boundary diffusion of Bi in fcc Rh along the Σ11 (113)[1-10] symmetric tilt boundary
functional: GGA-PBEsol
remark: the same calculation in r2SCAN missed its lab check
activation energy including any defect formation (along [1-10]): 2.53 eV
activation energy including any defect formation (along [33-2]): 3.30 eV
activation energy in the easiest direction minus the bulk's: -0.98 eV
activation energy in the easiest direction minus the bulk's, plus the segregation energy: -1.52 eV

Mg diffusion in bulk fcc Cu
functional: GGA-PBEsol
remark: the same calculation in r2SCAN missed its lab check
activation energy including any defect formation: 1.88 eV